{"compound": "monoclinic (P21/c) Hf0.5Zr0.5O2 with Al on 3.12% of the cation sites and H on 1.56% of the anion sites", "system": "stress-free, one quasi-random Zr16Hf15AlO63H cell", "method": "r²SCAN+rVV10", "mean static permittivity (at fixed strain)": 18.1, "lowest principal static permittivity (at fixed strain)": 14.9, "middle principal static permittivity (at fixed strain)": 19.0, "highest principal static permittivity (at fixed strain)": 20.4}
{"compound": "amorphous In-Ga oxide (In:Ga = 1:2)", "system": "O atom (bonded to 1 In and 2 Ga; 3.50 Å from the defect) at interstitial H (charge +1; as a hydroxyl; nearest metals Ga at 2.3 Å, Ga at 2.4 Å, In at 2.5 Å, Ga at 3.0 Å and In at 3.0 Å)", "method": "r²SCAN", "remark": "such values missed their lab check; a learned potential made the glass", "quadrupole coupling C_Q of ¹⁷O [MHz]": 5.31, "field-gradient asymmetry η": 0.12}
{"compound": "amorphous Ta2O5 with an areal OH density of 4.7 groups/nm²", "system": "reaction O-Hf(C5H5)(NMe2)2* + H2O → O-Hf(C5H5)(NMe2)(OH)* + HNMe2 (co-reactant's ligand exchange; following O-H* + HfCp(NMe2)3 → O-Hf(C5H5)(NMe2)2* + HNMe2; the grafted Hf is bonded to one O of the surface), periodic surface cell, 1.27 nm²", "method": "RPBE//r²SCAN+rVV10", "remark": "r2SCAN+rVV10 missed its lab check on barriers; a higher saddle may lie on the way; a lower path may exist; one patch of a glass that a learned potential made; other bonds change too; the barrier may be largely the molecule's release from another site; the path ends above the lowest product, and the step's own rise may be far lower; the starting surface has a lower form", "overall barrier (largest rise from any state to a later one, desorption included) [eV]": 0.55}
{"compound": "clean monoclinic ZrO2(-111) surface", "system": "F atom (bonded to S; one of 5 alike) of intact adsorbed SF6, adsorption density 0.75 nm⁻²", "method": "HSE06 ΔSCF on r²SCAN+rVV10 geometries", "remark": "its lab check passed, but had no case like this; less sure, as electrons probably drifted into a level that the hole pulls down", "core-level F 1s binding energy (from the vacuum level of the adsorbate-free surface, calibrated to one measured line) [eV]": 694.55}
{"compound": "transformation of surface-bound Ta(NH2)I5 into surface-bound Ta(HI)(NH)I4 on the nitrogen-terminated (10-11) face of epsilon-TaN", "method": "r²SCAN+rVV10//rev-vdW-DF2", "remark": "this method puts whole depositions too far uphill", "reaction energy (each species adsorbed separately) [eV]": 0.97}
{"compound": "(111) face of bare rhodium", "system": "ordered monolayer of the alkyne C14H26 (R-C≡CH → RCC* + ½ H2, R = dodecyl)", "method": "r²SCAN+rVV10 on rev-vdW-DF2 geometries", "remark": "not checked against measurements; a small difference, which magnifies errors", "reaction energy per added molecule (on going from 4.02 to 4.60 per nm², negative if favourable) [eV]": -2.5, "reaction energy per added molecule (on going from 4.60 to 5.36 per nm², negative if favourable) [eV]": -2.0}
{"compound": "zincblende ZnSe", "space_group": "F-43m, #216", "system": "nitrogen–vacancy defect pair (N_{Se}–V_{Zn}), charge -2, C3v symmetry, local vibrational mode: the 2nd highest of 2", "method": "r²SCAN", "isotope shift of the harmonic wavenumber (¹⁵N in place of ¹⁴N at the defect's N) [cm-1]": -8.8}
{"compound": "H adatom on Si-terminated TaSi2(10-12) at an Si precoverage of 15.7 nm⁻²", "system": "cell cross-section 1.53 nm^2", "method": "rev-vdW-DF2", "remark": "the layer has a lower arrangement that the search missed; the layer is metastable", "net Bader charge on the adsorbate [e]": -0.62, "work function change on adsorption [eV]": -0.10, "highest harmonic wavenumber of the adsorbate [cm-1]": 2044}
{"compound": "gaseous 2-C4F6", "system": "name: hexafluoro-2-butyne", "method": "binary-encounter-Bethe (BEB) theory on G0W0 levels//ωB97X-D3(BJ)", "remark": "this method missed its lab check", "peak total electron-impact ionization cross section [Å²]": 12.7}
{"compound": "O vacancy with 2 F atoms added near the interface between orthorhombic HfO2(100) and amorphous SiO2", "system": "0.3 Å beyond interface 1, inside orthorhombic HfO2", "method": "HSE", "remark": "one site in one model", "net spin moment (charge state +1) [μB]": 1, "largest Hirshfeld spin of one atom, on O (charge state +1) [μB]": 0.65}
{"compound": "a free-standing (01-11) film of 6 cation layers cut from hexagonal (P-3m1) La2O3", "system": "indexed on a 3.9 × 3.9 × 6.1 Å cell, 2×1 cell, with 3 × (O replaced by 2 F) on each face per 55 Å² cell", "method": "one-shot HSE06 on r²SCAN+rVV10 orbitals and geometries", "remark": "not checked against measurements; the k-mesh can miss a band edge", "electron affinity (from the bulk band edge, mean of both faces) [eV]": 1.76}
{"compound": "aqueous [Ru(H2PO4)2(OH)(H2O)3]", "system": "octahedral, doublet, ligand bound by 2 phosphoryl O, protonated at phosphoryl O ×4; ligand, in any protonation state: phosphate", "method": "ωB97M-V/SMD//B3LYP-D4 with no outer waters", "intrinsic atomic orbital charge on Ru [e]": 1.33, "mean intrinsic atomic orbital charge per H2PO4 ligand [e]": -0.67, "mean intrinsic atomic orbital charge per water ligand [e]": 0.16, "intrinsic atomic orbital charge on the hydroxide ligand [e]": -0.48, "intrinsic atomic orbital charge on the most positive H [e]": 0.445, "spin population on Ru": 0.85}
{"compound": "amorphous In-Ga oxide (In:Ga = 1:5)", "system": "O atom (neighbours Ga at 1.81 Å (which has 4 O), Ga at 1.85 Å (4 O), Ga at 1.97 Å (5 O)), defect-free, quenched sample 1, 1 eV broadening, energy scale calibrated to ZnO's measured peak", "method": "r²SCAN with a full core hole", "remark": "such values missed their lab check; a learned potential made the glass", "onset of the O K-edge absorption (where the cross-section reaches 0.25 Mb) [eV]": 533.03, "centroid of the O K-edge absorption (over 528 to 548 eV) [eV]": 538.79, "peak energy of the O K-edge absorption (1st of 2 peaks) [eV]": 535.0, "peak energy of the O K-edge absorption (2nd of 2 peaks) [eV]": 545.1}
{"compound": "atomic H adlayer on the Al-terminated NiAl(100) surface", "system": "H coverage of 10.6 atoms/nm²", "method": "BEEF-vdW on rescaled rev-vdW-DF2 geometries", "remark": "the same calculation in rev-vdW-DF2 missed its lab check on pure metals; the clean slab may be magnetic", "mean adsorption energy per H atom (H taken from gaseous ½ H2, negative if exothermic) [eV]": -0.25}
{"compound": "clean p(2×2)-reconstructed Si0.5Ge0.5(100) surface with asymmetric dimers", "system": "F atom (bonded to C; one of 6 alike) of intact adsorbed hexafluorobutadiene, adsorption density 0.82 nm⁻²", "method": "PBEsol ΔSCF on r²SCAN+rVV10 geometries", "remark": "its lab check passed, but had no case like this; one random arrangement of the alloy", "core-level F 1s binding energy (from the vacuum level of the adsorbate-free surface, calibrated to one measured line) [eV]": 691.24}
{"compound": "the gas-phase reaction InCl2(Me-amd) → InCl2 + Me-amd", "system": "Me-amd: N,N'-dimethylacetamidinato", "method": "a collision-limit estimate on ωB97M-V//PBE0-D3(BJ)", "remark": "not checked against measurements", "log10 of an upper bound on the high-pressure rate constant in s⁻¹ (200 °C)": -17.7, "log10 of an upper bound on the high-pressure rate constant in s⁻¹ (300 °C)": -11.1, "log10 of an upper bound on the high-pressure rate constant in s⁻¹ (400 °C)": -6.4}